Simulation summary

Within r²SCAN+rVV10, tetragonal Pt<sub>2</sub>NiGa (P4/mmm) is found to have a density of states within about 0.4 eV of the Fermi level of 0.764 states/eV per atom.
A Ti<sub>Y</sub> center (15-fold site) in Mn5Si3-type Y<sub>5</sub>Si<sub>3</sub> (substitution level 1/20) was studied in vdW-DF2 (remark: doubtful: it includes the strain energy of another functional's geometry), where its substitution energy equals 1.33 eV.
A (110) surface slab of Zr<sub>2</sub>NbIn (thickness ~12 Å, Sn replacing the outermost In atoms) was studied in MS-B86bl, where its density of states within about 0.2 eV of the Fermi level equals 1.163 states/eV per atom.
The (001) surface of K2TeSe3 (P21/c) (18.8 Å film) was studied in DFT-r2SCAN, where its ionization energy equals 5.47 eV.